Simulation summary

We ran PBEsol on a neutral gallium-site vacancy (V_Ga) (site 4 of 5) in Ga5Al3As8 (P3m1) (48-atom cell) (remark: doubtful) and found that its total spin moment ms of the cell is 0.918 Bohr magnetons.